DFT results

Cl⁻ + MoCl⁺ ion-pair channel of gas-phase MoCl₂ under electron impact
functional: CCSD(T)//ωB97X-D3(BJ)
remark: not checked against measurements
thermochemical onset at 0 K: 8.53 eV

gas-phase dissociative ionization e⁻ + RuMe4 → RuMe3⁺ + CH3 + 2 e⁻
functional: CCSD(T)//ωB97X-D3(BJ)
remark: not checked against measurements
thermochemical onset at 0 K: 10.05 eV

gas-phase dissociative electron attachment e⁻ + Ru(allyl)Br(CO) → Ru(allyl)(CO)⁻ + Br
functional: ωB97M-V//ωB97X-D3(BJ)
remark: not checked against measurements; a ground state's spin is unsure
thermochemical onset at 0 K: 2.47 eV

gas-phase ion-pair formation e⁻ + HfBr(NMe2)3 → HfBr(NMe2)2⁺ + NMe2⁻ + e⁻
functional: PBE0-D3(BJ)//ωB97X-D3(BJ)
remark: not checked against measurements
thermochemical onset at 0 K: 9.63 eV

dissociative electron attachment to gas-phase GeCl₂(THF) yielding Cl⁻ and GeCl(THF), thf: tetrahydrofuran
functional: B2GP-PLYP-D3(BJ)//ωB97X-D3(BJ)
remark: not checked against measurements
thermochemical onset at 0 K: 0.62 eV

gas-phase ion-pair formation e⁻ + SnMe3(OSiMe3) → SnMe3⁺ + OSiMe3⁻ + e⁻
functional: r2SCAN-D4//ωB97X-D3(BJ)
remark: not checked against measurements
thermochemical onset at 0 K: 7.73 eV

gas-phase dissociative electron attachment e⁻ + RuCpH(CO) → RuCp(CO)⁻ + H
functional: PBE0-D3(BJ)//ωB97X-D3(BJ)
remark: not checked against measurements
thermochemical onset at 0 K: 1.68 eV

gas-phase dissociative ionization e⁻ + BH2Et → BH2 + C2H5⁺ + 2 e⁻
functional: B2GP-PLYP-D3(BJ)//ωB97X-D3(BJ)
remark: not checked against measurements
thermochemical onset at 0 K: 12.33 eV

gas-phase dissociative electron attachment e⁻ + SiMe3(NEt2) → SiMe3 + NEt2⁻
functional: B2GP-PLYP-D3(BJ)//ωB97X-D3(BJ)
remark: not checked against measurements
thermochemical onset at 0 K: 3.35 eV

the gas-phase dissociative ionization e⁻ + ZnEt(iBu) → Zn(iBu)⁺ + C2H5 + 2 e⁻
functional: PBE0-D3(BJ)//ωB97X-D3(BJ)
remark: not checked against measurements
thermochemical onset at 0 K: 9.42 eV

reaction RuO₂F₂(g) + e⁻ → RuOF₂⁺(g) + O(g) + 2e⁻
functional: CCSD(T)//ωB97X-D3(BJ)
remark: not checked against measurements; some of this molecule's thresholds have a large triples correction; a ground state's spin is unsure
thermochemical onset at 0 K: 14.48 eV

dissociative electron capture by gaseous AsH₂Br to give AsHBr + H⁻
functional: r2SCAN-D4//ωB97X-D3(BJ)
remark: not checked against measurements
thermochemical onset at 0 K: 2.17 eV

gas-phase ion-pair formation e⁻ + GeH2(iPr) → GeH2⁻ + iPr⁺ + e⁻
functional: ωB97M-V//ωB97X-D3(BJ)
remark: not checked against measurements
thermochemical onset at 0 K: 8.02 eV

gas-phase dissociative ionization e⁻ + GeCl2(NMe2) → GeCl2⁺ + NMe2 + 2 e⁻
functional: ωB97M-V//ωB97X-D3(BJ)
remark: not checked against measurements
thermochemical onset at 0 K: 11.28 eV

FeH₂⁻ formation from gaseous FeH₂(CO) by electron-induced dipolar dissociation with loss of CO⁺
functional: CCSD(T)//ωB97X-D3(BJ)
remark: not checked against measurements; a ground state's spin is unsure
thermochemical onset at 0 K: 13.52 eV

dissociative electron capture by gaseous TeOBr₂ to give TeBr₂ + O⁻
functional: r2SCAN-D4//ωB97X-D3(BJ)
remark: not checked against measurements
thermochemical onset at 0 K: 2.36 eV

the gas-phase dissociative electron attachment e⁻ + GeH3(OMe) → GeH3⁻ + OCH3
functional: ωB97M-V//ωB97X-D3(BJ)
remark: not checked against measurements
thermochemical onset at 0 K: 2.00 eV

dissociative electron capture by gaseous SnH₃(NCO) to give SnH₂(NCO) + H⁻
functional: B2GP-PLYP-D3(BJ)//ωB97X-D3(BJ)
remark: not checked against measurements
thermochemical onset at 0 K: 2.57 eV

appearance of O⁺ from gaseous RuOF₄ under electron impact (co-products: RuF₄ + 2 e⁻)
functional: B2GP-PLYP-D3(BJ)//ωB97X-D3(BJ)
remark: not checked against measurements
thermochemical onset at 0 K: 17.59 eV

the gas-phase ion-pair formation e⁻ + HfCp2F → HfCpF⁺ + Cp⁻ + e⁻
functional: B2GP-PLYP-D3(BJ)//ωB97X-D3(BJ)
remark: not checked against measurements
thermochemical onset at 0 K: 9.27 eV

I⁻ + CHFBr⁺ ion-pair channel of gas-phase CHFBrI under electron impact
functional: B2GP-PLYP-D3(BJ)//ωB97X-D3(BJ)
remark: not checked against measurements
thermochemical onset at 0 K: 7.42 eV

dissociative electron capture by gaseous CoOBr₂ to give CoOBr + Br⁻
functional: CCSD(T)//ωB97X-D3(BJ)
remark: not checked against measurements; some of this molecule's thresholds have a large triples correction
thermochemical onset at 0 K: -1.89 eV

gas-phase dissociative ionization e⁻ + Ta(tBu)Cl4 → TaCl4⁺ + tBu + 2 e⁻
functional: ωB97M-V//ωB97X-D3(BJ)
remark: not checked against measurements
thermochemical onset at 0 K: 9.09 eV

gas-phase ion-pair formation e⁻ + SnMe3(GeH3) → SnMe3⁺ + GeH3⁻ + e⁻
functional: ωB97M-V//ωB97X-D3(BJ)
remark: not checked against measurements
thermochemical onset at 0 K: 7.43 eV